Task: estimate the BEEF-vdW result for tetragonal ZrGeSi4N8 (No. 82) (remark: doubtful: the cell is unstable against strain in DFT).
Answer: C11 235.6 GPa, C12 257.6 GPa, C13 164.1 GPa, C33 208.6 GPa and C44 120.3 GPa

Q: What does MACE-MPA-0 (machine-learned potential) give for cubic TaIrAgAl (No. 216)?
A: The C11 is 161.2 GPa, the C12 is 200.0 GPa and the C44 is -39.60 GPa.

Task: estimate the SevenNet-0 (machine-learned potential) result for tetragonal FeCoIn (No. 107) (remark: doubtful: it relaxed to a cell whose proportions differ from the given one's by over 8%).
Answer: C11 126.7 GPa, C12 129.4 GPa, C13 109.1 GPa, C33 193.0 GPa and C44 43.89 GPa

Task: estimate the r2SCAN result for WRu (Pm-3m) (remark: doubtful: the cell is unstable against strain in DFT).
Answer: C11 199.4 GPa, C12 348.1 GPa and C44 115.7 GPa

Q: What does HSE06 give for rhombohedral CaTl2Se2O8 (No. 166) (remark: doubtful: the cell is unstable against strain in DFT)?
A: The C11 is 38.75 GPa, the C12 is 38.58 GPa, the C13 is 8.17 GPa, the C33 is 16.85 GPa and the C44 is 4.18 GPa.

Q: What does PET-OMAD-S (machine-learned potential) give for Cu3Sn2Sb (P4/mmm)?
A: The C11 is 90.24 GPa, the C12 is 80.55 GPa, the C13 is 78.68 GPa, the C33 is 90.31 GPa and the C44 is 1.26 GPa.

Task: estimate the SevenNet-0 (machine-learned potential) result for tetragonal YbZnSbF (No. 129) (remark: doubtful: it relaxed to a cell whose proportions differ from the given one's by over 8%).
Answer: C11 69.35 GPa, C12 43.98 GPa, C13 46.15 GPa, C33 88.40 GPa and C44 -141.5 GPa

Task: estimate the MACE-MPA-0 (machine-learned potential) result for hexagonal U2Fe3Sn (No. 194).
Answer: C11 185.2 GPa, C12 145.3 GPa, C13 112.2 GPa, C33 208.8 GPa and C44 -4.75 GPa

Task: estimate the PET-OMat-S (machine-learned potential) result for tetragonal BaHfP2 (No. 129).
Answer: C11 52.73 GPa, C12 103.1 GPa, C13 26.53 GPa, C33 80.67 GPa and C44 14.29 GPa

Task: estimate the SevenNet-l3i5 (machine-learned potential) result for Co2Ru2GeSi (P4mm) (remark: doubtful: the cell is unstable against strain in DFT).
Answer: C11 228.6 GPa, C12 160.2 GPa, C13 209.0 GPa, C33 501.7 GPa and C44 -94.67 GPa

Q: What does EAM (force field) give for trigonal CoCu (No. 164)?
A: The C11 is 220.9 GPa, the C12 is 90.58 GPa, the C13 is 55.49 GPa, the C33 is 258.1 GPa and the C44 is 29.38 GPa.

Q: What does PET-MAD-S 1.6+D3(BJ) (machine-learned potential) give for cubic CuBSi4N4 (No. 215)?
A: The C11 is 40.78 GPa, the C12 is 54.31 GPa and the C44 is -3.82 GPa.

Task: estimate the MACE-MPA-0 (machine-learned potential) result for tetragonal Sc3O4Br (No. 123) (in the Lu3O4Br lattice).
Answer: C11 185.2 GPa, C12 66.13 GPa, C13 -8.19 GPa, C33 104.7 GPa and C44 -33.75 GPa

Q: What does PET-OMat-S (machine-learned potential) give for trigonal PdCo2PtSn2 (No. 156) (in the PdCo2PtGe2 lattice)?
A: The C11 is 410.0 GPa, the C12 is 257.9 GPa, the C13 is 210.4 GPa, the C33 is 216.2 GPa and the C44 is 68.92 GPa.

Task: estimate the PET-OMat-S (machine-learned potential) result for hexagonal Mn6NiBi2 (No. 189) (remark: not the ground state).
Answer: C11 38.20 GPa, C12 77.13 GPa, C13 34.54 GPa, C33 57.52 GPa and C44 16.03 GPa

Task: estimate the MACE-MPA-0 (machine-learned potential) result for rhombohedral Ag3O2 (No. 166).
Answer: C11 33.41 GPa, C12 20.09 GPa, C13 18.91 GPa, C33 33.05 GPa and C44 -0.48 GPa

Q: What does SevenNet-l3i5 (machine-learned potential) give for cubic VNiCoGa (No. 216)?
A: The C11 is 125.1 GPa, the C12 is 189.1 GPa and the C44 is 69.90 GPa.

Task: estimate the SevenNet-l3i5 (machine-learned potential) result for rhombohedral NaUSe4 (No. 166) (remark: doubtful: it relaxed to a cell whose proportions differ from the given one's by over 8%).
Answer: C11 59.70 GPa, C12 53.19 GPa, C13 19.93 GPa, C33 30.02 GPa and C44 5.17 GPa

Q: What does PBEsol give for rhombohedral BaOsF6 (No. 166)?
A: The C11 is 76.08 GPa, the C12 is 46.81 GPa, the C13 is 39.28 GPa, the C33 is 94.75 GPa, the C44 is 6.41 GPa and the largest local magnetic moment (spin contribution) is 1.148 μ_B.

Task: estimate the MACE-MPA-0 (machine-learned potential) result for tetragonal Ti2NiLi5 (No. 139) (remark: doubtful: the cell is unstable against strain in DFT).
Answer: C11 39.32 GPa, C12 54.53 GPa, C13 20.16 GPa, C33 67.18 GPa and C44 20.84 GPa

Task: estimate the MACE-MPA-0 (machine-learned potential) result for HfSnSi4CGe5 (R3) (remark: doubtful: it relaxed to a cell whose proportions differ from the given one's by over 8%).
Answer: C11 18.47 GPa, C12 78.00 GPa, C13 48.96 GPa, C33 100.8 GPa and C44 -11.12 GPa

Task: estimate the MACE-MPA-0 (machine-learned potential) result for cubic TaRuAgAl (No. 216).
Answer: C11 171.4 GPa, C12 194.2 GPa and C44 56.65 GPa

Q: What does PBEsol give for tetragonal Al4W5 (No. 139) (remark: doubtful: the cell is unstable against strain in DFT)?
A: The C11 is 172.2 GPa, the C12 is 263.9 GPa, the C13 is 168.4 GPa, the C33 is 287.7 GPa and the C44 is 134.5 GPa.

Task: estimate the PET-OMat-S (machine-learned potential) result for trigonal PdNi6Cu2In3 (No. 156).
Answer: C11 228.1 GPa, C12 119.9 GPa, C13 86.73 GPa, C33 215.4 GPa and C44 20.09 GPa